Calculated properties

Crystal, System, Method, Remark, Initial-state O 1s binding-energy shift (relative to its element's mean in the defect-free film) [eV], Initial-state O 1s binding-energy shift (relative to the same atom without the defect) [eV]
amorphous-phase InGaZnO₄, "O atom (bonded to 2 Ga and 1 Zn; 2.74 Å from the defect) at an O vacancy holding two H (charge 0; as two H on metals; the missing O was bonded to 1 In, 1 Ga and 1 Zn; nearest metals Ga at 1.8 Å, Zn at 2.2 Å, In at 2.3 Å, Zn at 2.8 Å and Ga at 3.6 Å)", r2SCAN meta-GGA, not checked against measurements; a learned potential made the glass; includes a lasting rearrangement of the glass; with the core hole its sign may differ, 0.06, 0.07